First-principles data

alpha-hexacelsian (BaAl$_2$Si$_2$O$_8$), (0001) slab by DFT-r2SCAN -> surface energy σ 0.66 J/m^2